Measurements on undoped AgAlS2 (chalcopyrite, I-42d) find a band gap of 3.13 eV. A neutral vacancy on the sulfur sublattice (V_S) in chalcopyrite AgAlS2 (32-atom cell) was studied in SCAN, where its computed largest spacing between adjacent energy levels near the Fermi level equals 1.895 eV and its computed gap between the highest occupied and lowest unoccupied levels equals 1.895 eV.
YLuTa2O8 (space group P2, #3) was studied in HSEsol, where its computed largest spacing between adjacent energy levels near the Fermi level equals 5.583 eV and its computed gap between the highest occupied and lowest unoccupied levels equals 5.583 eV.